{"formula": "Mn2Ni3Ga", "sg": "P63/mmc", "case": "(0001)-oriented surface", "xc": "r2SCAN", "specific surface energy [J m-2]": 1.90}
{"formula": "SrBe3O4", "sg": "P6322", "case": "(10-13)-oriented surface", "xc": "r2SCAN", "specific surface energy [J m-2]": 1.38}
{"formula": "ordered Cs0.5Rb0.5ScO2", "sg": "Pc", "case": "(101)-oriented surface", "xc": "r2SCAN+rVV10", "specific surface energy [J m-2]": 0.96}
{"formula": "LaBr2Cl", "sg": "P21/m", "case": "(001)-oriented surface", "xc": "r2SCAN+rVV10", "specific surface energy [J m-2]": 0.25}
{"formula": "TaNi2Ru", "sg": "Ama2", "case": "(011) surface, no spin", "xc": "r2SCAN", "specific surface energy [J m-2]": 2.54}
{"formula": "SrRh", "sg": "Cmcm", "case": "(010) surface", "xc": "r2SCAN", "specific surface energy [J m-2]": 0.49}
{"formula": "AlAsSe3", "sg": "C2/m", "case": "(001)-oriented surface", "xc": "r2SCAN+D4", "specific surface energy [J m-2]": 0.09}
{"formula": "ordered Ta0.5Nb0.5", "sg": "P4/nmm", "case": "(102)-oriented surface", "xc": "r2SCAN", "specific surface energy [J m-2]": 2.39}
{"formula": "BiP9", "sg": "P21/m", "case": "(021)-oriented surface", "xc": "r2SCAN", "specific surface energy [J m-2]": 0.07}
{"formula": "Sc3CrO6", "sg": "R-3", "case": "(12-32) surface", "xc": "r2SCAN", "specific surface energy [J m-2]": 1.71}
{"formula": "AcNi2Sb2", "sg": "P4/nmm", "case": "(101) surface, no spin", "xc": "r2SCAN", "specific surface energy [J m-2]": 1.05}
{"formula": "ordered MgSn0.5Si0.5N2", "sg": "Pc", "case": "(210)-oriented surface", "xc": "r2SCAN+rVV10", "remark": "may be polar", "specific surface energy [J m-2]": 2.15}
{"formula": "Sc5N4", "sg": "R-3m", "case": "(10-17)-oriented surface", "xc": "r2SCAN+rVV10", "specific surface energy [J m-2]": 1.72}
{"formula": "Pr3Ru4Ge13", "sg": "Pm-3n", "case": "(111) surface", "xc": "r2SCAN", "specific surface energy [J m-2]": 1.25}
{"formula": "Hg3Cd8TcTe8Se4", "sg": "Cm", "case": "(110)-oriented surface", "xc": "r2SCAN+rVV10", "specific surface energy [J m-2]": 0.33}
{"formula": "KBeP", "sg": "P63/mmc", "case": "(0001)-oriented surface", "xc": "r2SCAN", "specific surface energy [J m-2]": 0.63}
{"formula": "Mn3(PO4)2", "sg": "P21/c", "case": "(011) surface", "xc": "r2SCAN+U", "specific surface energy [J m-2]": 0.54}
{"formula": "CuHgSiPS2", "sg": "C2/m", "case": "(310)-oriented surface", "xc": "r2SCAN", "remark": "perhaps lowered by a distortion", "specific surface energy [J m-2]": 0.16}
{"formula": "Ni7Ga2O10", "sg": "P21/m", "case": "(011) surface", "xc": "r2SCAN+U", "remark": "may be polar", "specific surface energy [J m-2]": 1.76}
{"formula": "LiCrF6", "sg": "P-1", "case": "(011)-oriented surface", "xc": "r2SCAN+U+rVV10", "specific surface energy [J m-2]": 0.18}
{"formula": "Zn3Al5Re4O11N5", "sg": "R3m", "case": "(10-14)-oriented surface", "xc": "r2SCAN", "specific surface energy [J m-2]": 1.74}
{"formula": "ZnAlSe2", "sg": "P-3m1", "case": "(0001)-oriented surface", "xc": "r2SCAN+rVV10", "specific surface energy [J m-2]": 0.12}
{"formula": "In2AsP", "sg": "I-42d", "case": "(110) surface", "xc": "r2SCAN+rVV10", "specific surface energy [J m-2]": 0.76}
{"formula": "Na2LiAl13Te20", "sg": "P1", "case": "(1-11)-oriented surface", "xc": "r2SCAN", "specific surface energy [J m-2]": 0.24}
{"formula": "YO(O2)", "sg": "C2/m", "case": "(001) surface", "xc": "r2SCAN+rVV10", "specific surface energy [J m-2]": 0.14}
{"formula": "NaCaBiMoO6", "sg": "P21", "case": "(10-1)-oriented surface", "xc": "r2SCAN", "specific surface energy [J m-2]": 0.41}
{"formula": "NaInS2", "sg": "R-3m", "case": "(21-34)-oriented surface", "xc": "r2SCAN", "specific surface energy [J m-2]": 0.49}
{"formula": "Hf2In4Sn", "sg": "P4/mbm", "case": "(100)-oriented surface", "xc": "PBEsol", "specific surface energy [J m-2]": 1.19}
{"formula": "L10-ordered MnGa", "case": "(101)-oriented surface", "xc": "r2SCAN", "specific surface energy [J m-2]": 1.14}
{"formula": "CuBeGaSeS2", "sg": "Cc", "case": "(010)-oriented surface", "xc": "r2SCAN+rVV10", "specific surface energy [J m-2]": 0.63}
{"formula": "Ag2BiIF4", "sg": "P4/mmm", "case": "(101) surface", "xc": "r2SCAN", "remark": "perhaps lowered by a distortion", "specific surface energy [J m-2]": 0.34}
{"formula": "In2SnBi", "sg": "P4mm", "case": "(111)-oriented surface", "xc": "r2SCAN+rVV10", "remark": "perhaps lowered by a distortion", "specific surface energy [J m-2]": 0.44}